DFT results

At the DD-PBE0 on HSE06 geometries level, a Ti-on-Hf substitution paired with a C-on-O substitution (Ti_{Hf}–C_{O}) in monoclinic hafnium oxide (charge +1, spin 1/2, on the O site with 3 Hf at a mean 2.08 Å, about C1 symmetry, nucleus: Ti with 1 C at 1.96 Å and 6 O at 1.99 to 2.23 Å, part of the defect, 1.96 Å from the atom with the most spin) (remark: transition-metal guests' couplings missed their lab check; this charge is never the stable one; the orbital term is left out, and may be large) shows an axial component of the ⁴⁷Ti hyperfine tensor, (A∥ − a_iso)/2 of 2.61 MHz.

According to HSE06 on r²SCAN geometries, an O atom (neighbours Ga at 1.84 Å (which has 4 O), Zn at 2.05 Å (5 O), In at 2.07 Å (3 O); 3.35 Å from the defect) at an O vacancy with one H 2.5 Å away (charge 0; as H on metal; the missing O was bonded to 1 In, 1 Ga and 1 Zn; the metals nearest to the vacant site are In at 2.0 Å, Zn at 2.2 Å, In at 2.6 Å, Ga at 3.1 Å and Zn at 3.1 Å) in a-InGaZnO₄ at a low density of 5.24 g/cm³ (remark: a learned potential made the glass; this form is never the stable one in HSE06) has a s-channel spin population in the atom's projector augmented-wave sphere of 0.004 electrons and a p component of the local spin magnetization in the PAW sphere of 0.043 electrons.

At the hybrid DFT (HSE06) level, Zn on a lattice site paired with Se on a lattice site (Zn_{Si}–Se_{Si}) in diamond cubic silicon (Fd3̄m) (global-minimum configuration found for each charge state) shows a lowest principal value of the force dipole tensor at defect charge q = 0 (positive when it dilates the crystal) of 3.4 eV, a second-largest principal component of the elastic dipole tensor for charge state 0 (positive if the defect expands the lattice) of 4.3 eV and a highest principal component of the elastic dipole tensor, P_max (charge state 0, positive for expansion of the host) of 4.3 eV.

At the DFT (r2SCAN) level, Mo substituting for Si at the (211) twin boundary in C11b WSi2 (one solute atom per 0.85 nm²) (remark: not checked against measurements) shows a Rice-Wang strengthening energy per solute atom (positive = strengthening, negative = embrittling), solute left at its as-cleaved site of 0.59 eV, a change in work of separation per unit area (solute left in its as-cleaved position) of 0.11 J/m² and a surface segregation energy from a substitutional site in bulk WSi₂, solute left at its as-cleaved site (negative if bound) of -2.67 eV.

At the DD-PBE0 on HSE06 geometries level, Ir on Al's site in wurtzite AlN (P63mc) (charge +1, spin 1/2, about C1 symmetry, nucleus: Ir with 4 N at 1.97 to 2.06 Å, part of the defect and with the most spin) (remark: transition-metal guests' couplings missed their lab check; the orbital term is left out, and may be large; the isotropic part lacks core polarization) shows an anisotropic ¹⁹³Ir hyperfine constant b (A∥ = a + 2b) of 24.6 MHz.

At the r²SCAN+rVV10 level, a surface O atom (bonded to H and 3 La, and to Zr of the adsorbate; donating an H bond to N; 0.1 Å below the adsorbate-free surface's top heavy atom) beside the adsorbed product of the step O-H* + Zr(NMe2)4 → O-Zr(NMe2)3* + HNMe2 on hydroxyl-covered hexagonal La₂O₃(0001) bearing 10.0 OH groups per square nanometer (0.83 nm⁻² coverage) (remark: one of several forms of this termination; the surface is metastable, as it has a lower form; the product may have lower forms) shows a d(O–H) of 0.97 Å, a shortest O-La bond distance of 2.71 Å, a largest bond length d(O–La) of 3.01 Å, an O–Zr bond length to the adsorbate of 2.46 Å and a H···N distance of the donated hydrogen bond of 2.30 Å.

At the r²SCAN with semicore states level, an O atom (bonded to 2 In and 2 Ga at 1.85 to 2.39 Å) in amorphous In-Ga-Zn-O (In:Ga:Zn = 2:1:1) (quenched sample no. 8, free of defects) (remark: such values missed their lab check; a learned potential made the glass) shows a C_Q(¹⁷O) of -3.05 MHz.

According to rev-vdW-DF2, the band of the rock of CH3 bonded to Si (the highest in wavenumber of 3 such; 3 modes per cell) at the reacting site after the step SiMe3(NMe2) → SiMe3* + NMe2* on bare Ge(100), with buckled dimers (p(2×2)) (1.3 nm² cell) (remark: the product may have lower forms) has an ω_harm (intensity-weighted mean) of 827 cm-1.

At the r²SCAN with semicore states level, an O atom (bonded to 1 In and 2 Ga at 1.83 to 2.36 Å) in amorphous In-Ga oxide (In:Ga = 1:2) (defect-free, quenched sample 3) (remark: such values missed their lab check; a learned potential made the glass) shows a C_Q(¹⁷O) of 5.21 MHz.

According to DFT (r2SCAN), interstitial H near the interface of HfO2 on Si(001) (0.2 Å into the Si from interface 1, the upper (001) face of Si against HfO2, bonded to 1 O at charge +1, bonded to 2 Hf at charge -1) (remark: one site in one model; its rebonding leaves an atom further out short of a bond; its depth differs with its charge; the same calculation in HSE06 missed its lab check) has a U_eff = E(q+1) + E(q−1) − 2E(q) at q = 0 of -2.24 eV.

According to r²SCAN ΔSCF on r²SCAN+rVV10 geometries, a C atom (in a molecule with no bond to the surface; bonded to H and 2 C; one of 5 alike) of intact adsorbed benzaldehyde on hydroxylated α-Al₂O₃ (0001) facet with bridge-bonded OH at a surface concentration of 15.3/nm² (0.73 nm⁻² coverage) (remark: not checked against measurements; less sure, as electrons probably drifted into a level that the hole pulls down) has a core-level C 1s binding-energy shift (relative to C bonded to H and 2 C in gaseous benzaldehyde, a mean over 5 such atoms) of -1.14 eV and a final-state (screening) part of the C 1s shift (relative to C bonded to H and 2 C in gaseous benzaldehyde, a mean over 5 such atoms) of -0.97 eV.

At the r²SCAN+rVV10 level, the reaction O-ZnMe* + H → O-Zn* + CH4 (ligand's removal by a hydrogen atom; following O-H* + ZnMe2 → O-ZnMe* + CH4; the grafted Zn is bonded to one O of the surface) on alpha-cristobalite SiO₂ (101) surface, single silanol coverage 4.9 /nm² (surface supercell of 1.63 nm²) (remark: not checked against measurements) shows an activation barrier from the adsorbed state of 0.39 eV, an E_TS relative to separated reactants of 0.36 eV, an E_a,rev (from adsorbed products) of 1.98 eV and an energetic span δE, max(E_j − E_i) with state j after state i, desorption included of 0.39 eV.

At the r²SCAN+rVV10 level, the removal of one surface atom as SiCl(g) on H-passivated 4H-SiC(0001), one H per surface Si, after H→Cl exchange of 3.1 atoms per nm² (cell area 0.98 nm²) (remark: not checked against measurements; an upper bound; on the hexagonally stacked one of this polytype's two terraces) shows an energy of removal at the most favourable site found, using surface ligands where any are needed of 9.50 eV.

According to DFT (r2SCAN), an O atom (bonded to 1 In and 3 Zn; 3.32 Å from the defect) at interstitial H (charge -1; as a hydroxyl; nearest metals Zn at 2.5 Å, Zn at 2.5 Å, In at 2.6 Å, In at 2.9 Å and In at 3.1 Å) in indium zinc oxide (amorphous, 1 In per 1 Zn) (remark: not checked against measurements; a learned potential made the glass; it may ionize in a larger cell; metals trap two of the electrons, and in HSE06 such forms are almost never as stable as charge +1; includes a lasting rearrangement of the glass; without the cell's charged background, about 0.2 eV higher per unit of positive charge; with the core hole its sign may differ) has an O 1s binding energy shift without final-state effects, relative to the O average in the defect-free film of -0.18 eV and an O 1s BE shift (initial state only, same atom, defective minus pristine) of 0.01 eV.

At the HSE06 ΔSCF level, an O atom (bonded to 3 Hf at 2.04 to 2.14 Å; 2.1 Å from the defect's centre; 4.3 Å into the amorphous Hf0.5Zr0.5O2 from the interface) at interstitial H (charge +2; spin moment 1 μB; 5.0 Å into the amorphous Hf0.5Zr0.5O2 from the interface) in a stack of amorphous Hf0.5Zr0.5O2 on amorphous SiO2 (remark: atoms' shifts narrowly missed their lab check; one small model of the interface; the mean of any spin-split line) shows an O 1s chemical shift from the average binding energy in the bulk-like region of the amorphous Hf₀.₅Zr₀.₅O₂ in the absence of the defect of 0.12 eV.

At the r²SCAN+rVV10 level, ZrO₂ (polar orthorhombic, No. 29) doped with Al on 6.25% of cation sites and H on 3.12% of anion sites (at zero stress, single quasirandom Zr₃₀Al₂O₆₂H₂ supercell without domain walls, tensor axes: 1 long axis, 3 along P (P = 0 in fluorite)) (remark: not checked against measurements) shows a C44 of 86 GPa, a C55 of 74 GPa and a C66 of 113 GPa.

According to PBEsol ΔSCF on r²SCAN+rVV10 geometries, a Si atom (in H8NSi3; bonded to 3 H and N; Si-N 1.78 Å) of reacted trisilylamine (split into H8NSi3 (on Ga and O) and H (on Ga)) on pristine (010) facet of β-phase Ga₂O₃ (0.73 nm⁻² coverage) (remark: its lab check passed, but had no case like this; the surface is metastable, as it has a lower form; other products may be lower) has a Si 2p3/2 binding energy (referenced to the vacuum level of the adsorbate-free surface, calibrated to one measured line) of 107.76 eV.

At the r²SCAN with HSE06 band edges level, a vanadium-on-Al substitution in cubic ordered AlSb₀.₁₂₅As₀.₈₇₅ (F4̄3m) (ordered alloy, 16e site, 3 As + 1 Sb neighbours at a mean 2.49 Å) (remark: this method missed its lab check) shows a maximum stable charge state of 1 e and a minimum stable charge state of 0.00 e.

At the TASK on r²SCAN geometries level, InP (F-43m) with As on 1.56% of the P sites (3.1×10²⁰ cm⁻³) (periodic array of neutral dopants, at the undoped r2SCAN+rVV10 lattice, no spin-orbit coupling) (remark: not checked against measurements) shows a valence-band shift ΔE_v relative to the undoped crystal, aligned at the host cores of 0.010 eV, a remaining spectral weight at the top of the valence band of 100 %, an As character of the VBM of 1.7 %, a CBM shift upon doping, with host-core alignment of -0.001 eV, a spectral weight retained by the conduction band edge of 100 % and an As share of the CB edge of 0.7 %.

At the rev-vdW-DF2 level, the reaction Cu(hfac)2* → Cu(hfac)* + hfac* on Al/Cu-terminated θ-CuAl2(101) (hfac: hexafluoroacetylacetonate) (remark: this method puts whole depositions too far uphill; a bond is so stretched that an adsorbate may be little more than its pieces; the surface itself rearranges) shows a ΔE of reaction with adsorbates at infinite separation of -1.54 eV.

According to RPBE + transition-state theory with a kT/h prefactor, silicon dangling bond with two Si neighbors and one O neighbor, near the interface between Si(001) and Al₂O₃ (0.6 Å into the Si from interface 2, the lower (001) face of Si against Al2O3, total charge 0, reaction: Si• + HF → Si-F + H) (remark: one path at one site in one model; the released atom ends up bonded, not free; an end point may not be fully relaxed; more than one step, with one saddle converged; not checked against measurements) has a zero-point-corrected log10 of the reverse reaction rate in s⁻¹ at 125 °C of -6.3 and a zero-point-corrected log10 of the reverse reaction rate in s⁻¹ at 400 °C of 1.8.

According to r²SCAN+rVV10, WOCl₄ adsorbate on the clean (111) surface of rhodium (molecular adsorption, coverage 1.01 nm⁻²) (remark: this method missed its lab check; partly dissociated, with a bond stretched by over 18%; at best metastable, as a reacted form is lower in r2SCAN+rVV10) has an adsorption energy (negative if bound) of -3.80 eV.

At the r²SCAN+rVV10 level, the reaction Hf-O + HCl → Hf-Cl + H-O of one molecule with one Hf-O bond in amorphous HfAl₂O₅ network (at a representative 2.27 Å Hf–O bond, with the attacked Hf coordinated by 7 O, and the leaving O by 3 Al and 1 Hf at 79°, 100° and 125° to that bond) (remark: this method missed its lab check on reaction energies; a learned potential made the glass; other bonds change too; the search is unsure in glasses with a metal; the molecule falls apart with no barrier) shows a reaction energy relative to the gas-phase molecule and the pristine glass (negative = exothermic) of 1.32 eV.

At the DFT (r2SCAN) level, a Zn atom (bonded to 4 O; 2.83 Å from the defect) at an O vacancy holding one H (charge +1; as H on metal; the missing O was bonded to 2 In and 1 Zn; nearest metals Zn at 2.0 Å, In at 2.1 Å, In at 2.5 Å, Zn at 2.8 Å and Zn at 3.2 Å) in indium zinc oxide (amorphous, 1 In per 5 Zn) (remark: not checked against measurements; a learned potential made the glass; without the cell's charged background, about 0.2 eV higher per unit of positive charge; with the core hole its sign may differ) shows a Zn 1s binding energy shift without final-state effects, relative to the Zn average in the defect-free film of -0.04 eV and a Zn 1s BE shift (initial state only, same atom, defective minus pristine) of 0.09 eV.